formula	space group	system	functional	remark	result
AuAl2 (purple gold)	Fm-3m, #225	interstitial chlorine (Cl_i), most stable site, Cl next to 4 Al and 1 Au, host Au displaced off the lattice sites, Cl taken from Cl2 gas	r2SCAN	not checked against measurements	energy of solution ΔE_sol (ZPE not included) 2.24 eV; ZPE-corrected solution energy 2.25 eV
excess Ga atom in non-crystalline Al2O3	-	charge state +3, EF at midgap, averaged over the lowest-energy site of each cell	DD-PBE0 on r2SCAN geometries	not checked against measurements; a learned potential made the glass	solution energy (atomic Ga reference) -2.61 eV
extra Al atom in amorphous hydrogenated SiC (SiC:H) containing 42% H	-	charge state +3, EF at midgap, averaged over the lowest-energy site of each cell	DD-PBE0 on r2SCAN geometries	not checked against measurements; the glass is a bond-switching model	solution energy (atomic Al reference) 1.94 eV
MoSi2	I4/mmm	interstitial Ru	PBEsol on r2SCAN geometries	not checked against measurements; may not be converged with the cell's size	solution energy of Ru relative to bulk Ru 5.45 eV
ZrN (zirconium mononitride)	Fm-3m, #225	sodium-on-zirconium substitution (NaZr)	optB86b-vdW on r2SCAN geometries	not checked against measurements	Na impurity formation energy, referenced to bulk Na and bulk Zr 2.30 eV
amorphous SiBCN with 8 at.% H (Si28B24N54C8H10 model)	-	one CO molecule, most stable location in one simulation box, center-to-nearest-atom distance in undisturbed glass: 3.14 Å, shortest contact: O···H 2.79 Å	PBE0-D3(BJ) on r2SCAN+rVV10 geometries	not checked against measurements; the glass is a bond-switching model; for the intact gas, which may also react with the glass	incorporation energy relative to the isolated gas species (negative if bound) -0.45 eV
extra Ca atom in amorphous sp²-bonded BN	-	charge state +2, EF at midgap, averaged over the lowest-energy site of each cell	r2SCAN+rVV10 on r2SCAN geometries	not checked against measurements; the glass is a bond-switching model; the glass settled further in some cells	solution energy referenced to bulk Ca -1.87 eV; solution energy (atomic Ca reference) -4.11 eV
Nb	Im-3m	Mo on Nb's site	r2SCAN	not checked against measurements	solution energy of Mo relative to bulk Mo -0.22 eV
an extra Mo atom in amorphous Ta2O5	-	charge +4, Fermi level at mid-gap, mean over cells' lowest sites	DD-PBE0 on r2SCAN geometries	not checked against measurements; a learned potential made the glass	solution energy (atomic Mo reference) -7.72 eV
excess Cu atom in non-crystalline TeO2	-	q = 0, ensemble mean over amorphous models, lowest-energy site in each	r2SCAN	not checked against measurements; a learned potential made the glass	solution energy referenced to bulk Cu 0.93 eV; solution energy (atomic Cu reference) -2.97 eV
extra In atom in ordinary-density amorphous SiO2 built by bond switching	-	charge state +1, EF at midgap, averaged over the lowest-energy site of each cell	DD-PBE0 on r2SCAN geometries	not checked against measurements; the glass is a bond-switching model	solution energy (atomic In reference) -2.39 eV
a-ZrO2	-	one H2 molecule, most stable location in one simulation box, center-to-nearest-atom distance in undisturbed glass: 2.39 Å, shortest contact: H···O 2.18 Å	r2SCAN+rVV10	not checked against measurements; a learned potential made the glass; for the intact gas, which may also react with the glass	incorporation energy relative to the isolated gas species (negative if bound) 0.03 eV; zero-point vibrational energy (ZPVE) correction to the solution energy 0.14 eV
glassy SiO2 of low density	-	one He atom, most stable location in one simulation box, center-to-nearest-atom distance in undisturbed glass: 3.08 Å, shortest contact: He···O 3.09 Å	r2SCAN+rVV10	not checked against measurements; the glass is a bond-switching model	incorporation energy relative to the isolated gas species (negative if bound) -0.03 eV; zero-point vibrational energy (ZPVE) correction to the solution energy 0.01 eV
excess Sb atom in non-crystalline Ta36Si14N50	-	relaxation started from the biggest holes in the network, averaged over sites	PBEsol on r2SCAN geometries	not checked against measurements; a learned potential made the glass; the glass settled further at some sites	solution energy referenced to bulk Sb 1.58 eV
Ru (ruthenium metal)	P6_3/mmc, #194	interstitial nitrogen (N_i), N absorbed from N2 gas into its preferred site, coordinated to 6 Ru	r2SCAN+rVV10 on rescaled r2SCAN geometries	the same calculation in r2SCAN missed its lab check on heats of solution	energy of solution ΔE_sol (ZPE not included) 1.73 eV; solution energy with zero-point vibrational energy (ZPVE) evaluated at the r2SCAN level 1.75 eV
TiSi2 (titanium disilicide)	Fddd, #70	tin-on-titanium substitution (SnTi), chemical potentials bounded by the elemental phases or spontaneous vacancy formation, competing compounds not considered	optB86b-vdW on r2SCAN geometries	not checked against measurements	solution energy of Sn under Ti-rich conditions, relative to bulk Sn 4.59 eV; solution energy of Sn under Si-rich conditions, relative to bulk Sn 2.94 eV